Calculated properties

We ran transition-state theory on HSE06-D3(BJ)//r2SCAN+rVV10 on triethylaluminium adsorbed on methylated amorphous SiO2 (a model of SiOCH), with 2.8 Si-CH3 and 1.4 OH per nm² (1.45 nm² cell) (remark: not checked against measurements; one patch of a glass that a learned potential made; the slab may have a lower form) and found that its E_a(molecular desorption, 250 °C) in the Arrhenius rate law is 1.05 eV, its log10 of the rate constant for non-dissociative desorption in s⁻¹ at 150 °C is 6.6, its log10 of the rate constant for non-dissociative desorption in s⁻¹ at 250 °C is 9.1, its log10 of the rate constant for non-dissociative desorption in s⁻¹ at 350 °C is 10.7 and its log10 of the rate constant for non-dissociative desorption in s⁻¹ at 450 °C is 11.8.